Computed values

crystal, space group, functional, mass density [g/cm³], energy above the convex hull of competing phases [meV/atom], cohesive energy of the solid [eV atom⁻¹]
Ba2ZnWO6, Fm-3m, r²SCAN, 7.66, -18, 5.74